DFT results

Compound	Case	Method	Remark	Calculated Eg (at the transition state) [eV]
HfO₂ (polar orthorhombic Pca2₁) doped with Ni on 3.12% of the cation sublattice and charge-balanced by vacancies on 1.56% of O sites	cell relaxed to zero stress, single Hf₃₁NiO₆₃ SQS, all units switched together via the tetragonal structure	HSE06 on r²SCAN+rVV10 geometries	the tetragonal structure is distorted	5.14